Computed values

| crystal | space group | theory | elastic constant C33 [GPa] | elastic constant C44 [GPa] | highest zone-center phonon frequency of the computed cell [cm^-1] | mixing energy relative to ZnIn2Te4 and ZnGa2Te4 in the I-4 structure [meV per atom] | Poisson's ratio (Hill) | isotropic aggregate V_P [km s⁻¹] |
|---|---|---|---|---|---|---|---|---|
| tetragonal ZnInGaTe4 | #82 | GGA-PBE | 39.94 | 19.05 | 199.0 | 2.106 | 0.248 | 2.978 |